Simulation summary

compound	symmetry	case	method	remark	result
clean Cu2O(111)	-	C atom (bonded to H, N and C; one of 2 alike) of intact adsorbed pyridine, 0.81 nm⁻² coverage	PBEsol ΔSCF on r2SCAN+rVV10 geometries	not checked against measurements; another termination may be more stable; the surface is metastable, as it has a lower form; includes a rearrangement of the slab; less sure, as electrons probably drifted into a level that the hole pulls down	core-level C 1s binding-energy shift relative to C bonded to H, N and C in gaseous pyridine -0.17 eV
gaseous RhH(EtCp)(GeH3)(CO)	-	-	ωB97X-D3(BJ)	-	total dipole moment 3.22 D
amorphous InGaZnO4 slab bearing 6.9 OH per square nanometer of surface	-	band of the Ga-O stretch of O bonded to Ga and Si (one mode per cell) at the reacting site before the step O-SiH2(NEt2)* + H2O → O-SiH2(OH)* + HNEt2 (earlier: SiH2(NEt2)2 binds at O-H and loses NEt2 as HNEt2), cell area 1.2 nm²	rev-vdW-DF2	not checked against measurements; one small patch, and a learned potential made the glass	IR band intensity per simulation cell (electric field along the surface normal) 9.7 km/mol
(CH3)2NNH2* → CH3N(CH2)NH2* + H* on Rh(111) at an hfac precoverage of 1.3 nm⁻²	-	1.57 nm² cell, hfac: hexafluoroacetylacetonate	harmonic transition-state theory on rev-vdW-DF2	this method missed its lab check on clean surfaces' barriers; any barrier to entering the layer is left out; may be too fast, as any rise to the separated fragments isn't counted	base-10 logarithm of the reaction probability per incident gas molecule at 300 °C, if not blocked by the layer 0.0
TiAl	P4/mmm	Br trapped at a vacancy of Al	r²SCAN	not checked against measurements; run without spin, though r2SCAN would give the crystal moments	base-10 logarithm of the number of vacancies per host atom needed to bind half of the bromine atoms at 100 °C -65.0; base-10 logarithm of the number of vacancies per host atom needed to bind half of the bromine atoms at 400 °C -36.7; base-10 logarithm of the number of vacancies per host atom needed to bind half of the bromine atoms at 800 °C -23.6
NF3 on chlorinated monoclinic HfO2(-111) with 2.3 terminal and 6.9 bridging Cl per nm²	-	molecularly adsorbed at 0.76 per nm²	rev-vdW-DF2//r2SCAN+rVV10	not checked against measurements	E_ads (negative for stable adsorption) -0.16 eV
Pca2_1 Hf0.5Zr0.5O2:(Gd,Si) with 12.5% Gd and 6.25% Si on the cation sublattice and 3.12% charge-compensating V_O on the O sublattice	-	fully relaxed, one Hf13Zr13Gd4Si2O62 special quasirandom structure (SQS), single-domain, x_1 along the long axis and x_3 along P, with P referenced to fluorite	r2SCAN+rVV10	not checked against measurements; a more distorted form of the stress-free polar phase is lower	stiffness coefficient C11 316 GPa; stiffness coefficient C22 359 GPa; stiffness coefficient C33 346 GPa; stiffness coefficient C23 119 GPa; stiffness coefficient C13 104 GPa; stiffness coefficient C12 126 GPa
MoS2	-	primary knock-on molybdenum atom, 2H, bonded to 6 S, 150 atoms at 0 K, r2SCAN+rVV10 lattice, kick [-1 0.52 0.48 0.11], 36° off bond, 0.9 Å impact parameter with the Mo atom 3.0 Å ahead	r2SCAN molecular dynamics	not checked against measurements	stored energy of the relaxed damage for a recoil energy of 35.7 eV 8.67 eV
InAlP2 (space group P-4m2) in which Mg replaces 6.25% of the Al atoms (6.8×10²⁰ cm⁻³)	-	periodically doped ordered alloy, neutral impurities, r2SCAN cell parameters from before doping, excluding SOC	LAK on r2SCAN geometries	the same calculation in HSE06 missed its lab check	conductivity effective mass of the undoped host with the same number of holes in the rigid-band model 0.700 m₀; unscreened ħω_p (undoped host, rigid bands, same hole concentration) 1.16 eV
wurtzite ZnO with Ge on 2.08% of the cation sites and compensating vacancies on 2.08% of the cation sites	-	stress-free, one quasi-random Zn46GeO48 cell	r2SCAN+rVV10	-	volume per cation 23.42 Å³; axial ratio c/a 1.609; mean wurtzite internal parameter u 0.3801
amorphous Ga-Zn mixed oxide with a molar Ga-to-Zn ratio of 1:1	-	O atom (neighbours Ga at 1.87 Å (which has 5 O), Zn at 1.93 Å (4 O), Zn at 2.00 Å (3 O); 3.2 Å from the defect) at an O vacancy (charge 0; the missing O was bonded to 1 Ga and 3 Zn; nearest metals Zn at 1.6 Å, Zn at 1.6 Å, Zn at 1.9 Å, Ga at 2.2 Å and Ga at 3.2 Å)	r2SCAN with half a core hole	such values missed their lab check; a learned potential made the glass	shift in the O K-edge absorption threshold with respect to the same atom without the defect -0.53 eV; defect-induced shift of the same atom's O K-edge absorption centroid 0.08 eV
A-La2O3	-	Co-for-La substitution, charge +1, spin 5/2, about C3v symmetry, nucleus: Co with 4 O at 1.79 to 1.84 Å, part of the defect and with the most spin	r2SCAN on HSE06 geometries	not checked against measurements	⁵⁹Co NQCC 72.8 MHz
α-cristobalite SiO2(101) with 4.9 single silanols per nm²	-	S atom (in C2H7NSSb; bonded to H and Sb) of the adsorbed product of the step O-Sb(NMe2)2* + H2S → O-Sb(NMe2)(SH)* + HNMe2 (earlier: Sb(NMe2)3 binds at O-H and loses NMe2 as HNMe2), coverage 0.61 per nm²	PBEsol ΔSCF on r2SCAN+rVV10 geometries	not checked against measurements; the product may have lower forms; less sure, as electrons probably drifted into a level that the hole pulls down	XPS chemical shift of S 2p3/2 vs. S bonded to 2 H in H2S(g) -1.64 eV
zircon-type ZrSiO4	-	complex of interstitial H and interstitial H, charge -1, spin 1/2, about C1 symmetry, nucleus: Zr with 8 O at 2.15 to 2.30 Å and 2 H at 2.29 to 2.46 Å, 3.63 Å from the atom with the most spin	DD-PBE0 on HSE06 geometries	not checked against measurements; this charge is never the stable one	⁹¹Zr quadrupole coupling constant CQ 24.4 MHz
amorphous In-Ga-Zn-O (In:Ga:Zn = 3:2:1)	-	O atom (bonded to 2 In and 2 Ga at 1.90 to 2.43 Å), pristine structure from quench run 4	r²SCAN	such values missed their lab check; a learned potential made the glass	C_Q (e²qQ/h) of ¹⁷O 3.68 MHz; asymmetry ηQ of the quadrupole coupling tensor 0.26
silicon on the carbon site near the interface of SiO2 with the polar faces of 4H-SiC (model 3)	-	in 4H-SiC, 3.8 Å from Si-face SiO2/4H-SiC(0001) interface 1, site coordinated by 4 Si	HSE06	one site in one model; this method missed its lab check	isotropic hyperfine coupling constant A_iso of the 29Si nucleus with the most spin density, charge state +1 -8.0 MHz
surface reaction Mo(N(CH3)2)4(a) → Mo(CH3NCH2)(N(CH3)2)3(a) + H(a) on Mo(321) with a preadsorbed CH3 density of 5.4 nm⁻²	-	surface cell area 1.67 nm²	r2SCAN+rVV10//rev-vdW-DF2	the same calculation in rev-vdW-DF2 missed its lab check on clean surfaces' barriers; the layer rearranges into a higher form than its reference, and a lower one may exist; the search may have missed a lower arrangement of the layer	activation barrier relative to the adsorbed reactant 0.70 eV; transition-state energy referenced to the vapour-phase reactant -1.87 eV; change in transition-state energy from the clean surface, with both energies relative to the gas 2.40 eV
amorphous Ga-Zn mixed oxide with a molar Ga-to-Zn ratio of 5:1	-	Ga atom (bonded to 5 O; 3.09 Å from the defect) at an O vacancy (charge 0; the missing O was bonded to 3 Ga; nearest metals Ga at 1.2 Å, Ga at 1.7 Å, Ga at 2.6 Å, Ga at 3.1 Å and Ga at 3.1 Å)	LAK on r2SCAN geometries	such values missed their lab check; a learned potential made the glass; includes a lasting rearrangement of the glass	gallium-71 quadrupolar coupling C_Q 22.1 MHz
aqueous cleavage of the Si-O bond of Si(OH)-O at a corner of the cube Si8O12, whose other corners bear H (a cluster model of SiO2) by F⁻	-	3 extra explicit H2O, [etchant] = 1 M, associative pathway	ωB97M-V/SMD//B3LYP-D4	this method missed its lab check	reactant complex (RC) electronic energy relative to infinitely separated reactants -54.3 kJ mol⁻¹; electronic energy of TS1 (Si–F bond formation) relative to the isolated reactants -32.1 kJ mol⁻¹; electronic energy of the adduct intermediate relative to the separated reactants -58.9 kJ mol⁻¹; electronic energy of the second transition state (Si–O bond breaking) with respect to the isolated reactants -15.4 kJ mol⁻¹
C adatom on Ir(100)	-	-	r2SCAN+rVV10	-	nearest-neighbour distance to Ir at the saddle point for the most facile hop 1.84 Å; height above the topmost atom of the clean surface at the saddle point of the lowest-barrier hop 1.18 Å; net atomic charge from Bader analysis at the saddle of the easiest hop -0.39 e; absolute Hirshfeld spin moment of the adatom at the saddle point of the easiest hop 0.00 μB
aqueous cleavage of the Si-O bond of Si(CH3)2-O in the ring Si(CH3)2O(SiH2O)3 (a cluster model of a low-k organosilicate) by water	-	neat H₂O, direct path not via an adduct, 3 added explicit H₂O	PBE0-D3(BJ)/SMD//B3LYP-D4	this method missed its lab check; the change with temperature is unreliable	log10 of the reaction rate per bond in 1/s from the Eyring equation for pure water at 80 °C -7.7; log10 of the reaction rate per bond in 1/s from the Eyring equation for pure water at 160 °C -5.8
amorphous Ni50Ta50 with one added Re atom	-	largest-void insertion with ionic relaxation, mean of the per-site values	RPBE on r2SCAN geometries	the same calculation in r2SCAN missed its lab check; a learned potential made the glass; single hops understate the barrier to diffusion	Em of the easiest single hop 1.28 eV
initially bare Cu(110), then modified (added H: 1.4 per nm²)	-	recoil ejection of CuH from the surface, kick along the outward normal to the group CuH as a whole with ligands that it shared with its neighbours, which has 7 Cu-Cu and 2 H-Cu bonds to the surface and whose Cu lies 0.51 Å below the highest atom, 0.72 nm² cell at 0 K, one trajectory after a recoil of 4.787 eV	r2SCAN molecular dynamics	-	magnetisation integrated within the CuH group's atomic spheres at t = 13.99 fs 0.00 μB; magnetisation integrated within the CuH group's atomic spheres at t = 29.39 fs 0.00 μB; magnetisation integrated within the CuH group's atomic spheres at t = 44.79 fs 0.00 μB; magnetisation integrated within the CuH group's atomic spheres at t = 64.16 fs 0.00 μB; magnetisation integrated within the CuH group's atomic spheres at t = 88.36 fs 0.00 μB; magnetisation integrated within the CuH group's atomic spheres at t = 115.86 fs 0.00 μB
wurtzite GaN	P63mc	Zn on Ga's site next to a vacancy of Ga, net spin 1 μB at charge +1 and 0 μB at charge 0	r²SCAN	the same atoms are lower as another defect; such values missed their lab check	E(q = +1, Req of q = 0) − E(q = +1, Req of q = +1) 0.38 eV; Huang–Rhys factor in charge state +1, starting from the geometry of charge state 0 9.3; effective mode energy in charge state +1, one-dimensional +1/0 configuration coordinate 30 meV; E(q = 0, Req of q = +1) − E(q = 0, Req of q = 0) 0.50 eV; Huang–Rhys factor in charge state 0, starting from the geometry of charge state +1 11; effective mode energy in charge state 0, one-dimensional +1/0 configuration coordinate 36 meV